At the r2SCAN+rVV10 level, CeNb2Sb4 [Pbcm] shows a largest atomic moment of 0.95 μB, a magnetisation of 0.00 T, a size of the spin polarisation at Fermi level of 0.00 % and a lead of parallel spins over the best other order of -11 meV per magnetic atom. At the r²SCAN level, Co15Ni2Pd [P-31m, no. 162] shows a largest atomic moment of 2.06 μB, a magnetisation of 1.73 T, a size of the spin polarisation at Fermi level of 67 % and a lead of parallel spins over the best other order of 53 meV per magnetic atom. At the r2SCAN+rVV10 level, Co2Sb2Se5 [Pmn2_1, no. 31] (remark: the magnetic order is undecided) shows a largest atomic moment of 1.13 μB, a magnetisation of 0.06 T, a size of the spin polarisation at Fermi level of 76 % and a lead of parallel spins over the best other order of 0.0 meV per magnetic atom. According to r²SCAN, V2AgAl [Pmma] has a largest atomic moment of 1.90 μB, a magnetisation of 0.00 T and a size of the spin polarisation at Fermi level of 0.00 %. According to OFR2, Fe4Os [Fmmm, no. 69] (remark: the magnetic order is undecided) has a largest atomic moment of 2.56 μB, a magnetisation of 0.00 T, a size of the spin polarisation at Fermi level of 0.00 % and a lead of parallel spins over the best other order of -2 meV per magnetic atom. At the r²SCAN level, Mn2NF [P-3m1, no. 164] shows a largest atomic moment of 4.26 μB, a magnetisation of 0.08 T, a size of the spin polarisation at Fermi level of 33 % and a lead of parallel spins over the best other order of -110 meV per magnetic atom. According to r²SCAN, LiScMg2Cr4Si4 [P4mm, no. 99] has a largest atomic moment of 2.76 μB, a magnetisation of 0.00 T, a size of the spin polarisation at Fermi level of 0.00 % and a lead of parallel spins over the best other order of -182 meV per magnetic atom. According to r²SCAN, CoNi2Ge2 [Pnma, no. 62] has a largest atomic moment of 0.91 μB, a magnetisation of 0.00 T, a size of the spin polarisation at Fermi level of 0.00 % and a lead of parallel spins over the best other order of -15 meV per magnetic atom. According to r2SCAN+U, LiYVO4 [Pbcm, no. 57] has a largest atomic moment of 0.70 μB, a magnetisation of 0.00 T and a lead of parallel spins over the best other order of -54 meV per magnetic atom. According to r2SCAN+rVV10, CuMgMnPtSe4 [P-3m1, no. 164] (remark: the magnetic order is undecided) has a largest atomic moment of 4.38 μB, a magnetisation of 0.00 T, a size of the spin polarisation at Fermi level of 0.00 % and a lead of parallel spins over the best other order of -149 meV per magnetic atom. At the r²SCAN level, Pt2VGa [I4/mmm, no. 139] shows a largest atomic moment of 1.94 μB, a magnetisation of 0.00 T, a size of the spin polarisation at Fermi level of 0.00 % and a lead of parallel spins over the best other order of -55 meV per magnetic atom. At the r2SCAN+U level, Cu3FeGaRh3O9 [P3m1, no. 156] shows a largest atomic moment of 4.03 μB and a lead of parallel spins over the best other order of -8 meV per magnetic atom. According to r²SCAN, Ir2FeAl [P4/mmm, no. 123] has a largest atomic moment of 3.42 μB, a magnetisation of 0.96 T, a size of the spin polarisation at Fermi level of 49 % and a lead of parallel spins over the best other order of 23 meV per magnetic atom. According to r²SCAN, Cr7Ge [P4/mmm] (remark: the magnetic order is undecided) has a largest atomic moment of 2.90 μB, a magnetisation of 0.32 T and a size of the spin polarisation at Fermi level of 35 %. At the r²SCAN level, SrCrSnAs2 [C2/m, no. 12] shows a largest atomic moment of 3.11 μB, a magnetisation of 0.00 T, a size of the spin polarisation at Fermi level of 0.00 % and a lead of parallel spins over the best other order of -164 meV per magnetic atom. According to r²SCAN, U3N5 [C2/m, no. 12] (remark: the magnetic order is undecided) has a largest atomic moment of 1.00 μB, a magnetisation of 0.31 T, a size of the spin polarisation at Fermi level of 100 % and a lead of parallel spins over the best other order of 3 meV per magnetic atom. According to HSE06, HgCoF6 [Fm-3m, no. 225] has a largest atomic moment of 3.49 μB, a magnetisation of 0.00 T and a lead of parallel spins over the best other order of -27 meV per magnetic atom. At the r2SCAN+rVV10 level, Ti2Ni3Bi3 [P3m1, no. 156] (remark: the magnetic order is undecided) shows a largest atomic moment of 0.08 μB, a magnetisation of 0.01 T, a size of the spin polarisation at Fermi level of 15 % and a lead of parallel spins over the best other order of 0.0 meV per magnetic atom. At the r2SCAN+U level, CuFeSc2O6 [Amm2, no. 38] shows a largest atomic moment of 3.82 μB, a magnetisation of 0.00 T and a lead of parallel spins over the best other order of -210 meV per magnetic atom. At the r²SCAN level, Pb2HfReO6 [C2/m, no. 12] shows a largest atomic moment of 1.38 μB, a magnetisation of 0.00 T and a lead of parallel spins over the best other order of -70 meV per magnetic atom. According to r2SCAN+rVV10, AgAuCF6 [P-1, no. 2] has a largest atomic moment of 0.33 μB, a magnetisation of 0.00 T, a size of the spin polarisation at Fermi level of 0.00 % and a lead of parallel spins over the best other order of -22 meV per magnetic atom. At the r2SCAN+rVV10 level, MnZr3N5 [P21/c] shows a largest atomic moment of 3.17 μB, a magnetisation of 0.00 T and a lead of parallel spins over the best other order of -29 meV per magnetic atom. According to r2SCAN+rVV10, Ta2S5 [Pm, no. 6] has a largest atomic moment of 0.33 μB, a magnetisation of 0.00 T, a size of the spin polarisation at Fermi level of 0.00 % and a lead of parallel spins over the best other order of -23 meV per magnetic atom. At the r²SCAN level, HfMo2Mn [P3m1] shows a largest atomic moment of 3.04 μB, a magnetisation of 0.00 T, a size of the spin polarisation at Fermi level of 0.00 % and a lead of parallel spins over the best other order of -112 meV per magnetic atom. At the r2SCAN+U level, Ni3HfO5 [Pmn2_1, no. 31] shows a largest atomic moment of 1.67 μB, a magnetisation of 0.00 T and a lead of parallel spins over the best other order of -13 meV per magnetic atom. According to r²SCAN, ZrMnFe [Amm2] has a largest atomic moment of 3.12 μB, a magnetisation of 0.72 T, a size of the spin polarisation at Fermi level of 10 % and a lead of parallel spins over the best other order of -34 meV per magnetic atom. According to r2SCAN+U, MoOF2 [C2, no. 5] has a largest atomic moment of 1.57 μB and a magnetisation of 0.24 T. At the r²SCAN level, Sr2Mn3ZnGe4 [P-4m2] shows a largest atomic moment of 3.83 μB, a magnetisation of 0.23 T, a size of the spin polarisation at Fermi level of 57 % and a lead of parallel spins over the best other order of -101 meV per magnetic atom. At the r2SCAN+rVV10 level, PtWSe3 [Pm, no. 6] shows a largest atomic moment of 0.35 μB, a magnetisation of 0.00 T, a size of the spin polarisation at Fermi level of 0.00 % and a lead of parallel spins over the best other order of -19 meV per magnetic atom. According to HSE06, Ba3Mn2As2Te2 [I4/mmm, no. 139] has a largest atomic moment of 4.25 μB, a magnetisation of 0.00 T and a lead of parallel spins over the best other order of -316 meV per magnetic atom. According to r²SCAN, Ti2MnFeRuCu [P4mm, no. 99] (remark: the magnetic order is undecided) has a largest atomic moment of 3.64 μB, a magnetisation of 0.00 T, a size of the spin polarisation at Fermi level of 0.00 % and a lead of parallel spins over the best other order of -120.2 meV per magnetic atom. According to r²SCAN, Ca5VP4 [R-3m, no. 166] has a largest atomic moment of 2.20 μB, a magnetisation of 0.00 T and a lead of parallel spins over the best other order of -77 meV per magnetic atom.